Computed values

Pb3O4 in Pbam, Co substituting for Pb (site 1 of 2), 1 in 12 by PBEsol → total spin magnetic moment of the cell 0.996 μB, largest on-site spin moment 0.672 μB
intermetallic Nb3Ru in No. 223, Ta at the Nb position (Ta_Nb), 1/24 substitution by optB88-vdW → electronic density of states near the Fermi level (within about 0.4 eV) 0.804 states/eV per atom
CdCu2SiS2Se2 in No. 5, Zn at the Cd position (Zn_Cd), 1/4 substitution by r²SCAN → substitution energy -0.1 eV
Y6CSe3S2 in C2/m, (010) surface, 5.8 Å film by optB86b-vdW (remark: doubtful: it includes the strain energy of another functional's geometry) → surface formation energy 1.2 J/m^2
Al2Ir2Mn2VTa in No. 115, neutral Ir on the vanadium site (Ir_V), 32 atoms per supercell by optB88-vdW → electronic density of states near the Fermi level (within about 0.4 eV) 0.338 states/eV per atom
In3AlAsSb3 in P3m1, neutral In-on-Sb antisite (site 3 of 3), 32-atom cell, from the pure elements by LDA (remark: doubtful: it includes the strain energy of another functional's geometry) → ΔEf 1.2 eV
Pb2CdSe3 in P-3m1, (10-10) surface, 14.6 Å film by mBEEF (remark: doubtful: it includes the strain energy of another functional's geometry) → surface formation energy 0.3 J/m^2
AlB5N6 in C2, Ga substituting for B (site 2 of 3), 1 in 20 by SevenNet-0+D3(BJ) (machine-learned potential) → substitution energy 2.9 eV
Al4CO4 (aluminum tetraoxycarbide) in No. 36, (010)-oriented surface, film thickness 8.6 Å by HSE06@PBE → calculated Eg 2.2 eV
BiSrNO5 in No. 1, Sn at the Bi position (Sn_Bi), 1/4 substitution by vdW-DF2 → total spin magnetic moment of the cell 1 μB, largest on-site spin moment 0.284 μB
indium lead iodide InPb2I5 in No. 69, neutral interstitial I (I_i), 32 atoms per supercell by LDA → calculated highest occupied to lowest unoccupied eigenvalue gap 0.000 eV
Cu3PS4 (copper thiophosphate) in No. 215, neutral P-site vacancy (V_P), 32-atom supercell, elemental reference states by HSE06 (remark: doubtful: it includes the strain energy of another functional's geometry) → ΔEf 5.4 eV